* vapor-phase elimination of atomic O from BOCl to give BCl: r2SCAN-D4//ωB97X-D3(BJ) (remark: not checked against measurements) bond dissociation energy (BDE) at 0 K 8.39 eV
* gas-phase dissociation ZnMe(SMe) → Zn(SMe) + CH3: B2GP-PLYP-D3(BJ)//ωB97X-D3(BJ) (remark: not checked against measurements) bond dissociation energy (BDE) at 0 K 3.03 eV
* gas-phase dissociation GeF4(thf) → GeF3(thf) + F, thf: tetrahydrofuran: PBE0-D3(BJ)//ωB97X-D3(BJ) (remark: not checked against measurements) bond dissociation energy (BDE) at 0 K 5.08 eV
* gas-phase dissociation ZnMe(SH) → ZnMe + SH: PBE0-D3(BJ)//ωB97X-D3(BJ) (remark: not checked against measurements) bond dissociation energy (BDE) at 0 K 3.65 eV
* the gas-phase dissociation Mo(EtCp)2 → Mo(EtCp) + EtCp: r2SCAN-D4//ωB97X-D3(BJ) (remark: not checked against measurements) bond dissociation energy (BDE) at 0 K 5.18 eV
* gas-phase dissociation La(tBu)Cl2 → La(tBu)Cl + Cl: ωB97M-V//ωB97X-D3(BJ) (remark: not checked against measurements) bond dissociation energy (BDE) at 0 K 5.47 eV
* gas-phase dissociation InMe3(CO) → InMe3 + CO: ωB97M-V//ωB97X-D3(BJ) (remark: not checked against measurements) bond dissociation energy (BDE) at 0 K 0.17 eV
* vapor-phase elimination of atomic I from NiOI to give NiO: B2GP-PLYP-D3(BJ)//ωB97X-D3(BJ) (remark: not checked against measurements; spin-contaminated) bond dissociation energy (BDE) at 0 K 2.57 eV
* vapor-phase elimination of atomic F from TiF3Cl to give TiF2Cl: PBE0-D3(BJ)//ωB97X-D3(BJ) (remark: not checked against measurements) bond dissociation energy (BDE) at 0 K 5.47 eV
* dissociation of gaseous BS into B and S atoms: B2GP-PLYP-D3(BJ)//ωB97X-D3(BJ) (remark: not checked against measurements) bond dissociation energy (BDE) at 0 K 5.73 eV
* vapor-phase elimination of atomic O from HfOF2 to give HfF2: PBE0-D3(BJ)//ωB97X-D3(BJ) (remark: not checked against measurements; the spin-orbit correction may lower a closed shell slightly too much) bond dissociation energy (BDE) at 0 K 6.86 eV
* the gas-phase dissociation RuO2H2 → Ru(O)H2 + O: B2GP-PLYP-D3(BJ)//ωB97X-D3(BJ) (remark: not checked against measurements) bond dissociation energy (BDE) at 0 K 5.82 eV
* the gas-phase dissociation GeCl3I → GeCl3 + I: ωB97M-V//ωB97X-D3(BJ) (remark: not checked against measurements) bond dissociation energy (BDE) at 0 K 2.42 eV
* gas-phase dissociation HfCl2(NEt2) → HfCl(NEt2) + Cl: ωB97M-V//ωB97X-D3(BJ) (remark: not checked against measurements; the spin-orbit correction may lower a closed shell slightly too much) bond dissociation energy (BDE) at 0 K 5.15 eV
* vapor-phase elimination of atomic S from HCS to give CH: PBE0-D3(BJ)//ωB97X-D3(BJ) (remark: not checked against measurements) bond dissociation energy (BDE) at 0 K 6.18 eV
* gas-phase dissociation AlMe2(OEt) → AlMe(OEt) + CH3: r2SCAN-D4//ωB97X-D3(BJ) (remark: not checked against measurements) bond dissociation energy (BDE) at 0 K 3.24 eV
* vapor-phase elimination of atomic O from PdO2 to give PdO: B2GP-PLYP-D3(BJ)//ωB97X-D3(BJ) (remark: not checked against measurements; a ground state's spin is unsure) bond dissociation energy (BDE) at 0 K 2.34 eV
* gas-phase dissociation GeMe3(Me-amd) → GeMe2(Me-amd) + CH3, Me-amd: N,N'-dimethylacetamidinato: r2SCAN-D4//ωB97X-D3(BJ) (remark: not checked against measurements) bond dissociation energy (BDE) at 0 K 3.10 eV
* gas-phase dissociation SiH3Me → SiH3 + CH3: B2GP-PLYP-D3(BJ)//ωB97X-D3(BJ) (remark: not checked against measurements) bond dissociation energy (BDE) at 0 K 3.68 eV
* the gas-phase dissociation MnH(CO) → Mn(CO) + H: B2GP-PLYP-D3(BJ)//ωB97X-D3(BJ) (remark: not checked against measurements; spin-contaminated; a ligand is only loosely held, with no true bond) bond dissociation energy (BDE) at 0 K 1.88 eV
* vapor-phase elimination of atomic Br from WCl3Br to give WCl3: ωB97M-V//ωB97X-D3(BJ) (remark: not checked against measurements) bond dissociation energy (BDE) at 0 K 3.10 eV
* the gas-phase dissociation MoF5(NCO) → MoF4(NCO) + F: B2GP-PLYP-D3(BJ)//ωB97X-D3(BJ) (remark: not checked against measurements) bond dissociation energy (BDE) at 0 K 3.69 eV
* the gas-phase dissociation InMeI2 → InI2 + CH3: r2SCAN-D4//ωB97X-D3(BJ) (remark: not checked against measurements) bond dissociation energy (BDE) at 0 K 2.23 eV
* gas-phase dissociation [AlMe2Cl]2 → AlMe2Cl + AlMe2Cl: CCSD(T)//ωB97X-D3(BJ) (remark: not checked against measurements) bond dissociation energy (BDE) at 0 K 1.31 eV
* the gas-phase dissociation WO2(OH)(OtBu) → WO2(OH) + OtBu: PBE0-D3(BJ)//ωB97X-D3(BJ) (remark: not checked against measurements) bond dissociation energy (BDE) at 0 K 4.75 eV
* gas-phase dissociation Ta(NtBu)F → Ta(NtBu) + F: r2SCAN-D4//ωB97X-D3(BJ) (remark: not checked against measurements) bond dissociation energy (BDE) at 0 K 6.40 eV
* vapor-phase elimination of atomic Cl from AlCl2(NH3) to give AlCl(NH3): ωB97M-V//ωB97X-D3(BJ) (remark: not checked against measurements) bond dissociation energy (BDE) at 0 K 3.54 eV
* the gas-phase dissociation TaH2F → TaH2 + F: r2SCAN-D4//ωB97X-D3(BJ) (remark: not checked against measurements; a ground state's spin is unsure) bond dissociation energy (BDE) at 0 K 6.89 eV
* CF3COF → CF3 + FCO (gas phase), parent molecule: trifluoroacetyl fluoride: PBE0-D3(BJ)//ωB97X-D3(BJ) (remark: not checked against measurements) bond dissociation energy (BDE) at 0 K 3.69 eV
* gas-phase dissociation BMe(NEtMe) → BMe + NEtMe: r2SCAN-D4//ωB97X-D3(BJ) (remark: not checked against measurements) bond dissociation energy (BDE) at 0 K 4.30 eV
* vapor-phase elimination of atomic Cl from BiCl3 to give BiCl2: PBE0-D3(BJ)//ωB97X-D3(BJ) (remark: not checked against measurements) bond dissociation energy (BDE) at 0 K 3.09 eV
* gas-phase dissociation SrCp2 → SrCp + Cp: B2GP-PLYP-D3(BJ)//ωB97X-D3(BJ) (remark: not checked against measurements) bond dissociation energy (BDE) at 0 K 3.93 eV